DFT results

According to DFT (PBE), Cu2InGaO4 in P-3m1 (remark: doubtful) has an average high-frequency dielectric constant of 5.638 and a directionally averaged long-wavelength refractive index of 2.374.
At the PET-OMat-S (machine-learned potential) level, BaNi2As2 in I4/mmm (pressure: 20 GPa) shows a cell volume per atom of 16.2 Å³ per atom.
According to PBE0@PBE, ordered GeS0.75Se1.25 in C2 (+1% biaxial strain parallel to (001)) has a calculated bandgap energy of 3.48 eV.
At the DFT (LDA) level, Ca3BN3 in P4/mmm (remark: doubtful) shows a direction-averaged hole mass m_h (harmonic mean) of 0.603 m₀.
At the DFT (PBE) level, HgSnSiO in R3m shows a DOS within ~0.2 eV of E_F of 0.135 states/eV per atom.
According to GFN1-xTB (tight binding), beta-gallium oxide (under uniaxial strain of +1.5% in the [100] direction) has an energy difference ΔE with respect to the unstrained lattice of 0.820 meV atom⁻¹ and an applied uniaxial stress (σ > 0 for tension) of 1.439 GPa.
At the MACE-MPA-0 (machine-learned potential) level, Cr3CN2 in P-3m1 shows a softest optical mode frequency at q = 0 (negative if unstable) of -67.80 cm⁻¹.
According to DFT (r2SCAN), HfW2Ti5C8 in C2/m has a shortest C nearest-neighbour distance of 2.139 Å and a distance from C to its farthest first-shell neighbor of 2.241 Å.
At the SevenNet-l3i5 (machine-learned potential) level, TiNbCo4 in F-43m (-0.75% biaxial strain parallel to (001)) shows an energy difference ΔE with respect to the unstrained lattice of 0.988 meV atom⁻¹ and a mean in-plane stress σ_∥ (positive = tensile) of -1.694 GPa.
According to DFT (r2SCAN), a sheet of NbO2 (+1.6% uniaxial strain along a shortest lattice vector, other dimensions held) (remark: doubtful: the cells may differ in a second way, such as a distortion that only some of them made, so their differences needn't come from the stated change) has a vacuum work function of 7.12 eV.
According to PBE+D3(BJ), Hf2TiSe4Te2 in P3m1 (+0.8% biaxial strain parallel to (0001)) (remark: doubtful) has a DOS within ~0.2 eV of E_F of 0.237 states/eV per atom.
Measurements on unstrained SnO2 (P42/mnm) find an electron mass of 0.3 m_e (density-of-states). At the PBE+D3 level, tetragonal rutile tin dioxide (+2% strain along the [100] axis, no transverse cell relaxation) shows a m_e* of 0.16 m₀.